C-type yttrium(III) oxide, scandium–vacancy pair moving on the yttrium sublattice, path: the lowest for long-range travel, charge -3
functional: DFT-HSE06
remark: not checked against measurements
migration barrier: 2.67 eV